Compound  Symmetry  System  Functional  r_min(Zn–N), charge state q = 0 [Å]  Magnitude of the Zn displacement from its lattice site for defect charge 0 [Å]  r_min(Zn–N), charge state q = -1 [Å]  Magnitude of the Zn displacement from its lattice site for defect charge -1 [Å]
β-trisilicon tetranitride  P63/m  Zn_Si center  HSE06  1.89  0.09  1.90  0.09